Calculated properties

Task: estimate the rev-vdW-DF2 result for SiH₂CH₃ on the (110) surface of molybdenum.
Answer: adsorbate net charge from Bader charge analysis -0.47 e, ΔΦ upon adsorption (1 adsorbate per 1.12 nm²) -0.41 eV and top harmonic vibrational frequency of the adsorbed species 3034 cm⁻¹

Task: estimate the DD-PBE0 on HSE06 geometries result for Zn on Si's site in alpha-quartz SiO2 (P3221) (charge -1, spin 1/2, about C2 symmetry, nucleus: O with 1 Si at 1.59 Å and 1 Zn at 1.86 Å, with the most spin, mean of 4 alike).
Answer: isotropic hyperfine parameter a for ¹⁷O -20.1 MHz, uniaxial hyperfine constant b of the oxygen-17 nucleus (A∥ = a + 2b) -34.1 MHz and spin density integrated over the atom's Voronoi cell 0.204 electrons

Q: What does r2SCAN+rVV10 give for the reaction Hf(OtBu)4 → Hf(OtBu)3* + OtBu* (Hf(OtBu)4 = tetrakis(tert-butoxo)hafnium) at a full inhibitor layer of pyridine (bound by pyridine → pyridine*; 2.5 per nm²), less one molecule per cell, on bare Ru(0001) (1.57 nm² cell) (remark: not checked against measurements; from a constrained structure, not a true saddle)?
A: The TS energy relative to separated reactants is -0.22 eV, the energy barrier with respect to the adsorbed state is 0.93 eV and the ΔETS = ETS(with inhibitor) − ETS(without inhibitor), best site on each surface is 2.22 eV.

Q: What does RPBE//r2SCAN+rVV10 give for the reaction HBr(g) → HBr(surface, split or whole) on initially clean AlN(10-10) with 3.2 adsorbed HBr molecules per nm² (0.93 nm² slab cell) (remark: not checked against measurements)?
A: The average reaction energy from zero to this coverage is -2.89 eV and the mean differential reaction energy over the coverage step from 2.2 per nm² to this coverage is -2.63 eV.

Task: estimate the HSE06 (partly with r2SCAN force constants) + T-matrix result for the Fe_{C} defect in 3C-carborundum (F-43m, #216) (+1 charge state, spin 1/2, Fe relaxed to an interstitial-like position next to its vacated site) (remark: not checked against measurements; the defect's scattering is probably a little low; a weak resonance can come from the cell's size; leaves out scattering by the defect's spin or reorientation; from a small supercell, whose images affect the defect strongly).
Answer: frequency of resonant phonon scattering 3.8 THz

Task: estimate the hybrid DFT (HSE06) result for oxygen vacancy in amorphous Ga–Zn–O (Ga:Zn = 5:1) (simulation cell of 174 atoms, sample ID 1) (remark: a learned potential made the glass; not checked against measurements; the RPA puts such levels lower in energy; corrected for the glass's own relaxation).
Answer: EC − ε(+2/0) with each charge state at its lowest-energy site 0.25 eV

Task: estimate the hybrid DFT (HSE06) result for O vacancy with added H near the amorphous Al₂O₃/amorphous InGaZnO₄ interface (a-Al₂O₃ side of interface 1, d = 1.2 Å) (remark: one site in one model; one charge is only metastable; the passivant doesn't stay bonded at the defect; includes a wider rearrangement of the stack; this method missed its lab check).
Answer: Fermi level above the amorphous InGaZnO₄ VBM at which charge states +3 and +2 have equal formation energy 4.25 eV

Q: What does harmonic transition-state theory on optB88-vdW//rev-vdW-DF2 give for ZnCl₂* → ZnCl* + Cl* on Rh(111) already carrying 11.9 × 10¹⁴ Zn adatoms/cm² (slab cell with a surface area of 1.01 nm²) (remark: the same calculation in rev-vdW-DF2 missed its lab check on clean surfaces' barriers; the surface itself rearranges)?
A: The log₁₀ of the surface reaction probability per collision from the gas phase at 300 °C is 0.0.

Q: What does HISS give for interstitial C in β-Si3N4 (P63/m) (net spin 0 μB at charge +4 and 1 μB at charge +3) (remark: an unsure charge correction; such values missed their lab check)?
A: The FWHM at 0 K of the luminescence from electron capture by a centre of charge +4 is 0.66 eV.

Q: What does DFT (r2SCAN) give for a Zn atom (bonded to 5 O; to 4 O without the defect; 3.00 Å from the defect) at interstitial H (charge -1; as a hydroxyl; nearest metals Zn at 2.6 Å, In at 2.7 Å, In at 2.7 Å, In at 2.8 Å and Zn at 3.0 Å) in amorphous In-Ga-Zn oxide (In:Ga:Zn = 2:1:2) (remark: not checked against measurements; a learned potential made the glass; metals trap two of the electrons, and in HSE06 such forms are almost never as stable as charge +1; includes a lasting rearrangement of the glass; without the cell's charged background, about 0.2 eV higher per unit of positive charge; with the core hole its sign may differ)?
A: The Zn 1s XPS binding energy shift (initial-state approximation) referenced to the mean of all Zn sites in the defect-free film is -0.49 eV and the initial-state Zn 1s core-level binding energy shift relative to the same atom in the defect-free structure is -0.23 eV.

Task: estimate the LDA + Landauer transport result for the fcc Cu(111) / melt-quenched Ti₂ON (≈ 10 Å) / fcc Cu(111) trilayer (lowest-energy sample out of 3 small ones, listed bottom-up, close-packed directions aligned, the two leads aligned) (remark: the same calculation in r2SCAN missed its lab check on sharp joins of pure metals; a learned potential made the glass; its magnetic state is unsure).
Answer: AR_↑ 6.77 fΩ m² and spin-resolved specific resistance (spin down) 6.77 fΩ m²

Task: estimate the r2SCAN+rVV10 with PBEsol's Born charges and ε∞ result for perovskite KTaO3 ((001) film at -3% biaxial strain, space group P4mm, pseudocubic axes a ≤ b, single domain at 0 K and fixed strain) (remark: this method missed its lab check; functionals give different space groups; the soft mode is very sensitive to the pseudopotentials).
Answer: isotropic average of the static dielectric tensor 28.3, out-of-plane static dielectric constant 16.4, total (electronic + ionic) dielectric constant along a 34.2, static relative permittivity along the b axis 34.2 and εc(0) 16.4